Simulation summary

Within rev-vdW-DF2, NH2NH adsorbed on Ru(0001) precovered with 9.8 O per nm² (1.02 nm² cell) is found to have a shortest adsorbate-to-substrate N–Ru bond distance of 2.08 Å, an intra-adsorbate N–H bond length of 1.03 Å and a d_N–N of the adsorbed species of 1.45 Å.